DFT results

monoclinic HfO<sub>2</sub>, boron at an interstitial site, net spin 1 μB at charge 0 and 0 μB at charge -1; HISS (remark: one charge is never the lowest (negative U); one vibration describes it poorly; such barriers missed their lab check, and real ones can be far lower); classical barrier for electron capture at charge state 0 (configuration-coordinate diagram) 0.03 eV; Marcus barrier for electron capture in charge state 0 0.02 eV
wurtzite GaN in P6<sub>3</sub>mc, hydrogen–vacancy defect pair (H<sub>i</sub>–V<sub>N</sub>), net spin 1 μB at charge +1 and 0 μB at charge 0; DD-r²SCAN (remark: one charge is never the lowest (negative U); from an extrapolated curve; such barriers missed their lab check, and real ones can be far lower); classical barrier for electron capture at charge state +1 (configuration-coordinate diagram) 0.02 eV
beta-N<sub>4</sub>Si<sub>3</sub>, nitrogen vacancy, on the N site with 3 Si neighbours at a mean 1.74 Å, net spin 0 μB at charge -1 and 1 μB at charge -2, in a metastable form at charge -2; r2SCAN (remark: such barriers missed their lab check, and real ones can be far lower); classical barrier for electron capture at charge state -1 (configuration-coordinate diagram) 0.00 eV; Marcus barrier for electron capture in charge state -1 0.01 eV
w-AlN, carbon at an interstitial site, net spin 1 μB at charge +1 and 2 μB at charge 0; HSE06 (remark: the spin is unsure; from an extrapolated curve; such barriers missed their lab check, and real ones can be far lower); classical barrier to hole trapping by the defect in charge state 0, from configuration-coordinate curves 0.75 eV